{"formula": "Hf3V8Mo", "sg": "P3m1", "xc": "DFT (r2SCAN)", "average Bader charge of Hf [e]": 1.02, "average Bader charge of V [e]": -0.29, "average Bader charge of Mo [e]": -0.73}